PNF2 in Cmc21 was studied in r²SCAN+rVV10, where its formation enthalpy equals -2.0 eV atom⁻¹. Within HSEsol, Al2CaTe4 in P4/nbm, tetragonal is found to have a formation enthalpy of -0.9 eV atom⁻¹. Hf2LaN3 in P-3m1, trigonal was studied in r2SCAN meta-GGA, where its formation enthalpy equals -1.8 eV atom⁻¹. B3C16CuN16Zn2 in Cm, monoclinic (spin-unpolarized) was studied in r²SCAN+rVV10, where its formation enthalpy equals 0.3 eV atom⁻¹. Ba8Ca7La8Bi8CdO48 in C2/m was studied in r²SCANh, where its formation enthalpy equals -2.6 eV atom⁻¹. O31SSn16 in Fmm2, orthorhombic was studied in r²SCANh, where its formation enthalpy equals -1.8 eV atom⁻¹. Within r²SCAN+rVV10, MgSe5Zn4 in P3m1, trigonal is found to have a formation enthalpy of -0.9 eV atom⁻¹. Sr2IrO4 (distrontium iridium tetroxide) in I41/acd, tetragonal was studied in r²SCAN+rVV10, where its formation enthalpy equals -2.2 eV atom⁻¹. Cd3MgTe4 in P-43m, cubic was studied in r²SCAN+rVV10, where its formation enthalpy equals -0.6 eV atom⁻¹. SrRu2As2 in I4/mmm was studied in r2SCAN meta-GGA, where its formation enthalpy equals -0.8 eV atom⁻¹. Mg2O3V in Immm, orthorhombic was studied in r²SCAN+U, where its formation enthalpy equals -2.7 eV atom⁻¹. Ge3Mn4Ru in P-31m, trigonal was studied in r2SCAN meta-GGA, where its formation enthalpy equals -0.2 eV atom⁻¹.